First-principles data

* La₄Al₂O₉ in #14, La antisite on the Al site (LaAl), on the 4e position, fractional coordinates 0.15, 0.19, 0.62: r2SCAN with HSE06 band edges transition level ε(2-/3-) measured from the VBM 5.56 eV, transition level ε(2-/3-) measured down from the CBM 0.16 eV
* BiSc(BO₃)₂ in #148, B vacancy (VB): r2SCAN with HSE06 band edges (remark: further charges may be stable) zero-phonon transition energy for electron capture by the q = +1 defect 3.41 eV, lattice reorganization energy λ (e⁻ capture, initial q = +1) 3.03 eV, average phonon energy ⟨ħω⟩ for electron trapping at a defect of charge +1 32 meV, S (Huang–Rhys, lower bound) for e⁻ capture at q = +1 94.3, classical activation energy for non-radiative electron capture by a centre of charge +1 0.01 eV